{"compound": "magnesium aluminium oxide spinel", "space_group": "Fd3̄m", "system": "Mo replacing Mg (Mo_Mg)", "method": "r²SCAN", "remark": "the spin is unsure", "no. of unpaired e⁻ (charge +4)": 0.0, "no. of unpaired e⁻ (charge +3)": 1, "no. of unpaired e⁻ (charge +2)": 2, "no. of unpaired e⁻ (charge +1)": 3, "no. of unpaired e⁻ (charge 0)": 4, "no. of unpaired e⁻ (charge -1)": 5}
{"compound": "monoclinic YAl₃N₄", "space_group": "Cm", "system": "C interstitial defect (Cᵢ), atomically ordered alloy", "method": "r²SCAN", "remark": "the spin is unsure; a lower state may be missing", "no. of unpaired e⁻ (charge +4)": 0.0, "no. of unpaired e⁻ (charge +2)": 0.0, "no. of unpaired e⁻ (charge +1)": 1, "no. of unpaired e⁻ (charge 0)": 2, "no. of unpaired e⁻ (charge -1)": 1, "no. of unpaired e⁻ (charge -2)": 0.0}
{"compound": "ferroelectric lithium metaniobate", "space_group": "R3c", "system": "Zn interstitial defect (Znᵢ)", "method": "r²SCAN", "remark": "a lower state may be missing", "no. of unpaired e⁻ (charge +1)": 1}
{"compound": "2H-tungsten(IV) sulfide", "space_group": "P6₃/mmc", "system": "Ge replacing W (Ge_W)", "method": "r²SCAN+rVV10", "remark": "the spin is unsure", "no. of unpaired e⁻ (charge -1)": 1, "no. of unpaired e⁻ (charge -2)": 0.0, "m_loc(Ge), q = -1, PAW-sphere projection [μB]": 0.01}
{"compound": "zinc-blende GeSi", "space_group": "F-43m", "system": "Nb on Ge's site", "method": "r²SCAN", "remark": "the spin is unsure", "no. of unpaired e⁻ (charge +1)": 0.0, "no. of unpaired e⁻ (charge 0)": 1, "no. of unpaired e⁻ (charge -1)": 2, "m_loc(Nb), q = 0, PAW-sphere projection [μB]": 0.64, "m_loc(Nb), q = -1, PAW-sphere projection [μB]": 1.11}
{"compound": "zinc-blende AlAs", "space_group": "F-43m", "system": "interstitial Si", "method": "r²SCAN", "remark": "the spin is unsure; a lower state may be missing", "no. of unpaired e⁻ (charge +2)": 0.0, "no. of unpaired e⁻ (charge +1)": 1, "no. of unpaired e⁻ (charge 0)": 0.0, "no. of unpaired e⁻ (charge -1)": 1, "m_loc(Si), q = +1, PAW-sphere projection [μB]": 0.16, "m_loc(Si), q = -1, PAW-sphere projection [μB]": 0.17}
{"compound": "hexagonal moly disilicide", "system": "Na interstitial defect (Naᵢ)", "method": "r²SCAN", "remark": "a lower state may be missing", "no. of unpaired e⁻ (charge +1)": 0.0, "no. of unpaired e⁻ (charge 0)": 1, "m_loc(Na), q = 0, PAW-sphere projection [μB]": 0.00}
{"compound": "rutile germanium(IV) oxide", "system": "Mg replacing Ge (Mg_Ge)", "method": "r²SCAN", "no. of unpaired e⁻ (charge -1)": 1, "no. of unpaired e⁻ (charge -2)": 0.0}
{"compound": "cubic aluminum monophosphide", "system": "W interstitial defect (Wᵢ)", "method": "r²SCAN", "remark": "the spin is unsure; a lower state may be missing", "no. of unpaired e⁻ (charge +3)": 3, "no. of unpaired e⁻ (charge +2)": 2, "no. of unpaired e⁻ (charge +1)": 1, "no. of unpaired e⁻ (charge 0)": 0.0, "m_loc(W), q = +3, PAW-sphere projection [μB]": 1.97, "m_loc(W), q = +2, PAW-sphere projection [μB]": 1.31}
{"compound": "rutile magnesium difluoride", "system": "Fe replacing Mg (Fe_Mg)", "method": "r²SCAN", "no. of unpaired e⁻ (charge +1)": 5, "no. of unpaired e⁻ (charge 0)": 4, "no. of unpaired e⁻ (charge -1)": 3, "m_loc(Fe), q = +1, PAW-sphere projection [μB]": 4.30, "m_loc(Fe), q = 0, PAW-sphere projection [μB]": 3.71, "m_loc(Fe), q = -1, PAW-sphere projection [μB]": 2.95}
{"compound": "Ta3N5", "space_group": "Cmcm", "system": "interstitial Ni", "method": "r²SCAN", "remark": "a lower state may be missing", "no. of unpaired e⁻ (charge +4)": 0.0, "no. of unpaired e⁻ (charge +3)": 1, "no. of unpaired e⁻ (charge +2)": 2, "no. of unpaired e⁻ (charge +1)": 1, "no. of unpaired e⁻ (charge 0)": 0.0, "m_loc(Ni), q = +3, PAW-sphere projection [μB]": 0.63}
{"compound": "α-aluminum(III) oxide", "system": "Zn replacing Al (Zn_Al)", "method": "r²SCAN", "no. of unpaired e⁻ (charge 0)": 1, "no. of unpaired e⁻ (charge -1)": 0.0}